Within r2SCAN+rVV10, C<sub>16</sub>H<sub>15</sub>FN<sub>2</sub>O<sub>4</sub> (P-1, No. 2) is found to have an electron effective mass of 34.00 m_e.
RuNiLa2O6 (R-3, #148) was studied in r2SCAN+U, where its site moments (Ni) equals 1.66 μB, its site moments (Ru) equals -1.08 μB and its site moments (O) equals -0.04 μB.
Within r2SCAN meta-GGA, Ba<sub>2</sub>SrPd<sub>4</sub>Sn<sub>3</sub> (P-4m2, No. 115) is found to have a calculated band gap with spin-orbit coupling of 0.00 eV.
LaRhGa<sub>2</sub>Al<sub>4</sub> (P4/mmm, No. 123) was studied in r2SCAN meta-GGA, where its electrons per atom (filled shells, La 5d) equals 2.2, its band centre from the Fermi level (filled shells, La 5d) equals -2.48 eV, its electrons per atom (filled shells, La 4f) equals 0.2, its band centre from the Fermi level (filled shells, La 4f) equals -1.47 eV, its electrons per atom (filled shells, Rh 4d) equals 8.6 and its band centre from the Fermi level (filled shells, Rh 4d) equals -3.12 eV.
Experimentally, Mg3(AsO4)2·8H2O (C2/m) has a refractive index of 1.571 (hoernesite, monoclinic, at 589 nm). Within r2SCAN+rVV10 shifted to the HSE06 gap, hoernesite (Mg<sub>3</sub>(AsO<sub>4</sub>)<sub>2</sub>·8H<sub>2</sub>O) is found to have a refractive index at long wavelengths of 1.59, an electronic permittivity of 2.53, a refractive index at 589 nm of 1.60, a birefringence at long wavelengths of 0.030, a birefringence at 589 nm of 0.030 and a Abbe number of 70.
Within r2SCAN meta-GGA, Y<sub>2</sub>Pd<sub>3</sub>CuSn<sub>4</sub> (P-4m2, No. 115) is found to have a plasma frequency of 5.14 eV, a rms Fermi velocity of 7.43 ×10⁵ m/s, a resistivity times mean free path of 14.2 ×10⁻¹⁶ Ω m², a lowest plasma frequency of 4.76 eV, a highest plasma frequency of 5.32 eV and a resistivity times mean free path along best axis of 13.1 ×10⁻¹⁶ Ω m².
Within r2SCAN meta-GGA, SmO(OH) (P21/m) is found to have an electron effective mass of 0.49 m_e.
ZnRuSbO<sub>6</sub> (P4<sub>2</sub>nm, No. 102) was studied in r2SCAN meta-GGA, where its electron density of states mass equals 2.8 m_e, its effective density of conduction states at 300 K equals 1.2e+20 per cm³, its distance to the next conduction band of its spin equals 0.08 eV, its hole mass equals 6.9 m_e, its hole density of states mass equals 11 m_e and its effective density of valence states at 300 K equals 8.6e+20 per cm³.